Compound & System & Theory & Length of the breaking N-C bond in the transition state [Å] & ν‡ (magnitude of the imaginary frequency, fixed slab) [cm⁻¹] & net Bader charge of the adsorbate at the transition state [e] & ZPE correction to Ea,fwd [eV] \\
\hline
dissociation step *CH2C(N)NC → *CH2CN + *CN on the (110) facet of RuAl terminated by both Al and Ru & - & rev-vdW-DF2 & 2.28 & 196 & -1.54 & -0.11 \\
reaction iPr-dad* → CH3CH(CH3)NCHCH* + CH3CH(CH3)N* on Al-terminated NiAl(100) & iPr-dad: 1,4-diisopropyl-1,4-diazabutadiene & rev-vdW-DF2 & 2.30 & 275 & -3.27 & -0.07 \\
CH3C(CH3)NCCH2* → CH3CCH3* + CH2CN* step on the Ni/Si-terminated NiSi(010) slab (bulk axes ordered b < a < c) & - & rev-vdW-DF2 & 2.82 & 72 & -2.15 & -0.12 \\